Computed values

With hybrid DFT (HSE06), we obtain for Cu2ZrSe2Te [Imm2] (remark: doubtful: it includes the strain energy of another functional's geometry) a formation energy of -0.65 eV/atom.
With PET-OMat-S (machine-learned potential), we obtain for ZrHf2N [P4/nmm] a formation energy of -0.91 eV/atom.
With PET-MAD-S 1.6 (machine-learned potential), we obtain for Ag2ZnIn2S5 [Cm] a formation energy of -0.66 eV/atom.
With DFT (r2SCAN), we obtain for Nb2Ag [I4/mmm] a formation energy of 0.13 eV/atom.
Calculations on InGaSe2 [P4/mmm] with revTPSS (remark: doubtful: it includes the strain energy of another functional's geometry) yield a formation energy of -0.39 eV/atom.
Calculations on Ba4YSbSe8 [Cmmm] with DFT (r2SCAN) yield a formation energy of -1.70 eV/atom.
With DFT-LDA, we obtain for ZnCuSn2O6 [R3] (remark: doubtful: it includes the strain energy of another functional's geometry) a formation energy of -1.51 eV/atom.
With MACE-MPA-0 (machine-learned potential), we obtain for Ti3S4Te2 [P3m1] (remark: doubtful: it includes the strain energy of another functional's geometry) a formation energy of -1.10 eV/atom.